When arsenic replacing silicon next to vanadium replacing silicon in 4H-SiC (4H polytype, charge +1, spin 1/2, on the hexagonal site of Si and the quasi-cubic site of Si, about Cs symmetry, nucleus: C with 3 Si at 1.87 Å and 1 V at 1.97 Å, 1.97 Å from the atom with the most spin) is calculated with HSE, the ¹³C Fermi contact term a is -17.5 MHz, the axial component b of the carbon-13 hyperfine tensor (A∥ = a + 2b) is 1.67 MHz, the site spin magnetisation (Voronoi-cell integration) is -0.009 electrons, the net s-electron spin within the atom's projector augmented-wave sphere is -0.003 electrons and the local p-channel spin population (PAW-sphere projection) is -0.016 electrons.

When an N atom (in C7H11NZr; bonded to 2 C and Zr, and to Zr of the surface) of the adsorbed product of the step O-H* + O-Zr(C5H5)(NMe2)2* → (O)2Zr(C5H5)(NMe2)* + HNMe2 (earlier: ZrCp(NMe2)3 binds at O-H and loses NMe2 as HNMe2) on hydroxyl-covered monoclinic ZrO2(-111) with a bridging OH density of 4.5 × 10¹⁴ cm⁻² (adsorbed at a surface density of 0.75 × 10¹⁴ per cm²) is calculated with r²SCAN ΔSCF on r²SCAN+rVV10 geometries (remark: its lab check passed, but had no case like this; the product may have lower forms), the N 1s binding energy (referenced to the vacuum level of the adsorbate-free surface, calibrated to one measured line) is 402.55 eV.

We ran RPBE on Cu migration in bulk Ru (remark: the same calculation in r2SCAN missed its lab check) and found that its total activation energy for diffusion is 4.43 eV.

We ran binary-encounter-Bethe (BEB) theory on G0W0 levels//ωB97X-D3(BJ) on gaseous Zr(MeCp)2 (name: bis(methylcyclopentadienyl)zirconium) (remark: not checked against measurements) and found that its electron-impact total ionization cross section (TICS) at 8 eV is 1.83 Å², its electron-impact total ionization cross section (TICS) at 10 eV is 3.96 Å², its electron-impact total ionization cross section (TICS) at 12 eV is 6.22 Å², its electron-impact total ionization cross section (TICS) at 15 eV is 10.7 Å², its electron-impact total ionization cross section (TICS) at 20 eV is 18.6 Å² and its electron-impact total ionization cross section (TICS) at 30 eV is 29.2 Å².

When a neutral In atom on Si's site in Br-covered Si(001)-2×1 (A = 2.36 nm² per surface cell) is calculated with r²SCAN+rVV10, the avg. In-host bond length (top atomic layer) is 2.65 Å, the average In–host bond length for In in the second atomic layer is 2.57 Å, the average In bond length to host neighbours, layer 3 (between dimer rows) is 2.55 Å, the mean In–host bond length in the third atomic layer (under a dimer row) is 2.55 Å, the mean host–In bond length for substitutional In in the fourth atomic layer between the dimer rows is 2.55 Å and the mean In–host bond length in the fourth atomic layer (under a dimer row) is 2.52 Å.

We ran r²SCAN+rVV10 on an orthorhombic (Pca2_1) ZrO2(001) ferroelectric capacitor with Ti-terminated TiN(111) electrodes at zero bias (8 cation planes thick, rock-salt TiN strained to fit the film, abrupt single-domain model, polarization counted from cubic fluorite, with 1 O added for each outermost cation at its top interface, polarized away from the top interface, at the interface that the polarization points toward) (remark: not checked against measurements; the film reconstructed here) and found that its distance between the film's outermost cation plane and the first electrode plane is 2.66 Å, its interface-plane rumpling on the electrode side is 0.17 Å, its area-normalized Bader charge of the adjacent half-electrode is 6.00 e/nm², its mean O Bader charge (outermost O sites of the film) is -1.42 e and its maximum height of the film's O atoms above its outermost cation plane is 1.52 Å.

We ran r²SCAN ΔSCF on HSE06 geometries on a Si atom (bonded to 2 Si at 2.37 Å and 1 Ge at 2.56 Å; 2.0 Å from the defect's centre; 0.8 Å into the Si from the interface) at a Si vacancy (charge 0; 0.7 Å into the Si0.5Ge0.5 from the interface) in a stack of pseudomorphic Si0.5Ge0.5 layer on the Si(001) substrate (remark: atoms' shifts narrowly missed their lab check; one small model of the interface; the frozen core made Si's shifts 12% too large in test molecules) and found that its ΔE_B(Si 2p) relative to the same atom in the defect-free system is 0.05 eV.

When an N atom (in C6H17N3Zr; bonded to 2 C and Zr; N-C 1.44 to 1.45 Å, N-Zr 2.04 Å; one of 2 alike) of the adsorbed product of the step O-Zr(NMe2)3* + H → O-Zr(NMe2)2(NMeCH2)* + H2 (earlier: Zr(NMe2)4 binds at O-H and loses NMe2 as HNMe2) on silanol-terminated SiO2 (α-cristobalite, (101) face) with 4.9 single ≡Si–OH sites per nm² (adsorbed at a surface density of 0.61 × 10¹⁴ per cm²) is calculated with HSE06 ΔSCF on r²SCAN+rVV10 geometries (remark: not checked against measurements; the product may have lower forms), the ΔBE(N 1s) relative to N bound to 2 C and Zr in Zr(NMe2)4(g) is 0.24 eV.

When initially bare bixbyite Y2O3(111), after adsorbing 0.5 HBr per nm² (1.94 nm² cell) is calculated with HSE06//r²SCAN+rVV10, the VBM of the upper half of the slab vs. vacuum is -6.59 eV and the LUMO level of the upper half of the slab relative to vacuum is -1.83 eV.

We ran LAK on r²SCAN geometries on a Ga atom (bonded to 4 O; 4.00 Å from the defect) at an O vacancy holding two H (charge 0; as two H on metals; the missing O was bonded to 2 In and 2 Zn; nearest metals Zn at 1.8 Å, In at 2.2 Å, In at 2.4 Å, Zn at 2.6 Å and Ga at 3.3 Å) in amorphous In-Ga-Zn oxide (In:Ga:Zn = 1:1:2) (remark: such values missed their lab check; a learned potential made the glass) and found that its gallium-71 quadrupolar coupling C_Q is 15.4 MHz.

We ran r²SCAN on an In atom (bonded to 6 O; 3.18 Å from the defect) at an O vacancy (charge +2; the missing O was bonded to 3 In; nearest metals In at 2.3 Å, In at 2.5 Å, In at 2.8 Å, In at 3.2 Å and In at 3.2 Å) in In-Zn-O in the amorphous phase (In:Zn at. ratio 5:1) (remark: such values missed their lab check, which had only other elements; a learned potential made the glass) and found that its quadrupole coupling constant C_Q of ¹¹⁵In is -165 MHz and its η_Q is 0.89.

When the reaction Zr* + 4 F* + 2 Si(CH3)3(OCH3)(g) → ZrF2(OCH3)2(g) + 2 SiF(CH3)3(g) at the added Zr atom (originally bonded to 6 F) on β-ZrF4(100) with one added ZrF4 unit (1.54 nm² cell) is calculated with ωB97M-V//r²SCAN+rVV10 (remark: r2SCAN+rVV10 missed its lab check on which materials etch), the overall energy of reaction per atom etched is 1.80 eV.

We ran RPBE on rescaled rev-vdW-DF2 geometries on Ag in place of one Ni atom 5.0 Å below the Ni/Si-terminated NiSi(010) surface (axes b < a < c) (remark: the same calculation in rev-vdW-DF2 missed its lab check on pure metals) and found that its formation energy of substitutional Ag on the Ni site, referenced to solid Ag and ferromagnetic solid Ni is 2.35 eV.

We ran r²SCAN+rVV10 on the reaction F(g) → F(surface) on initially clean GaAs(110) after adsorption of 22.2 F atoms per nm² (surface area of 1.35 nm² per cell) (remark: this method missed its lab check on metals; a rebuilt layer, which a real surface needn't reach) and found that its mean reaction energy between zero coverage and this coverage is -4.29 eV.

When the nearest metal to an H on metal at an O vacancy holding one H (charge -1; with two electrons trapped on metals) in amorphous phase of In-Ga-Zn-O with 3:1:2 cation stoichiometry is calculated with r²SCAN ΔSCF (remark: not checked against measurements; a learned potential made the glass; without the cell's charged background, about 0.2 eV higher per unit of positive charge; most sites may ionize in a larger cell; most sites are probably less stable than at charge +1), the mean shift in Ga 2p core-electron binding energy (ΔCEBE) across 4 sites where the atom is gallium, measured from that element's average in the defect-free film is 0.00 eV, the lowest shift in Ga 2p core-electron binding energy (ΔCEBE) among 4 gallium sites, measured from the gallium mean in the defect-free film is -0.30 eV, the Ga 2p binding energy minus its mean over Ga atoms in the defect-free film, highest of 4 sites where the atom in question is Ga is 0.53 eV, the mean shift in Zn 2p core-electron binding energy (ΔCEBE) across 9 sites where the atom is zinc, measured from that element's average in the defect-free film is 0.15 eV, the lowest shift in Zn 2p core-electron binding energy (ΔCEBE) among 9 zinc sites, measured from the zinc mean in the defect-free film is -0.44 eV and the Zn 2p binding energy minus its mean over Zn atoms in the defect-free film, highest of 9 sites where the atom in question is Zn is 0.49 eV.

When bismuth replacing tantalum in B-Ta2O5 is calculated with r²SCAN (remark: this charge state isn't settled), the QTAIM charge of the Bi atom with the defect in the +2 charge state is 2.66 e.